Calculated properties

| Crystal | Space group | System | Method | Remark | Result |
|---|---|---|---|---|---|
| tetragonal zirconium silicate | I41/amd | H_i–La_Zr center, charge 0, atom: Si with 4 O at 1.58 to 1.70 Å, 2.2 Å from the defect | r2SCAN meta-GGA | - | net Bader charge on Si in the ground state 3.18 e; Bader charge difference Δq of Si (defective minus pristine crystal) -0.01 e |
| bare β-Ga2O3(010) | - | N atom (bonded to 2 C, and to Ga of the surface) of intact adsorbed pyridine, coverage 0.73 per nm² | HSE06 ΔSCF on r²SCAN+rVV10 geometries | its lab check passed, but had no case like this; the surface is metastable, as it has a lower form; less sure, as electrons probably drifted into a level that the hole pulls down | BE(N 1s) relative to E_vac of the surface prior to adsorption (single-line experimental calibration) 406.37 eV |
| O vacancy with 2 La in place of 2 Hf beside it near the interface of amorphous HfO2 on monolayer WS2 | - | 1.1 Å into the a-HfO2 from interface 1 | TASK | one site in one model; one charge is only metastable; a nearby site is lower; a lower state of another sort isn't counted; the same calculation in HSE06 missed its lab check | thermodynamic charge transition level ε(+1/0) relative to the valence band maximum of monolayer WS2 -0.63 eV |
| orthorhombic titanium disilicide | Cmcm | Au diffusion by exchange with a vacancy, Si-site substitution plus Si vacancy, a < c < b cell convention | optB86b-vdW on r²SCAN geometries | the same calculation in r2SCAN missed its lab check | activation energy of diffusion at a fixed vacancy concentration 1.07 eV |
| Mo substituting for Al at the Σ3 (111)[1-10] symmetric tilt grain boundary in CsCl-type IrAl | - | one solute atom per 0.62 nm² | r2SCAN meta-GGA | not checked against measurements | energy of the solute at its most stable segregation site minus that on a substitutional site in bulk IrAl -2.37 eV |
| trigonal diniobium nitride | P-31m | point defect K_Nb | RPBE on r²SCAN geometries | not checked against measurements | solution energy of K relative to bulk K and bulk Nb 5.44 eV |
| gaseous MoF5(NiPr2) | - | name: (diisopropylamido)pentafluoromolybdenum | binary-encounter-Bethe (BEB) theory on G0W0 levels//ωB97X-D3(BJ) | not checked against measurements | electron-impact ionization rate constant (Maxwellian EEDF, Te = 2 eV) 2.3e-16 m³/s; electron-impact ionization rate constant (Maxwellian EEDF, Te = 3 eV) 2.7e-15 m³/s; electron-impact ionization rate constant (Maxwellian EEDF, Te = 5 eV) 2.4e-14 m³/s; electron-impact ionization rate constant (Maxwellian EEDF, Te = 10 eV) 1.5e-13 m³/s |
| WCl5* + H* ⟶ WCl4* + HCl* over the Si-terminated tetragonal-phase WSi2(112) slab precovered with 7.2 H atoms per nm² | - | slab area 1.24 × 10⁻¹⁴ cm² per cell | harmonic transition-state theory on r²SCAN+rVV10//rev-vdW-DF2 | the same calculation in rev-vdW-DF2 missed its lab check on clean surfaces' barriers; the layer rearranges into a higher form than its reference, and a lower one may exist; the barrier may be too low, as DFT didn't follow the whole path; DFT didn't follow the whole path; may be too fast, as any rise to the separated fragments isn't counted | log10 of the forward rate constant in s⁻¹ at 200 °C, per site at unit coverages -3.7; log10 of the forward rate constant in s⁻¹ at 300 °C, per site at unit coverages -0.8; log10 of the forward rate constant in s⁻¹ at 400 °C, per site at unit coverages 1.3 |
| cubic germanium | Fd-3m | (111) cleavage through a layer of substitutional P on Ge sites, P coverage 1.79 atoms nm⁻² or 1 per 4 primitive 1×1 cells, no net cell charge, cleavage through a 2.46 Å interlayer gap, P on the relaxed free surface after separation | r2SCAN meta-GGA | - | E_vac − EF (of the face with P) 4.92 eV |
| bare CoSi2(111), ending in a Si-Co-Si trilayer | - | ordered monolayer of the amine C18H39N (R-NH2 → RNH2*, R = octadecyl), 5.47 molecules/nm², 2 per cell | rev-vdW-DF2 | not checked against measurements | substrate workfunction (WF) before SAM deposition 5.30 eV |
| monoclinic HfO2 | P21/c | F on O's site next to Sc on Hf's site, charge +1, spin 1/2, on the O site with 3 Hf at a mean 2.08 Å, about C1 symmetry, nucleus: F with 2 Hf at 2.15 to 2.27 Å and 1 Sc at 2.19 Å, part of the defect, 2.78 Å from the atom with the most spin | HSE06 hybrid DFT | in a test radical the isotropic part was over 25% off the all-electron value | isotropic part of the fluorine-19 hyperfine coupling 11.7 MHz; ¹⁹F axial hyperfine parameter (A∥ − a_iso)/2 14.1 MHz |
| a-InGaO (In:Ga = 1:1) | - | O atom (bonded to 2 In and 1 Ga; 3.36 Å from the defect) at an O vacancy (charge 0; the missing O was bonded to 3 In and 1 Ga; nearest metals In at 1.6 Å, In at 2.0 Å, Ga at 2.4 Å, In at 2.4 Å and In at 3.7 Å) | r2SCAN meta-GGA | not checked against measurements; a learned potential made the glass; with the core hole its sign may differ | O 1s XPS binding energy shift (initial-state approximation) referenced to the mean of all O sites in the defect-free film -0.12 eV; defect-induced initial-state shift in the O 1s binding energy of the same atom -0.22 eV |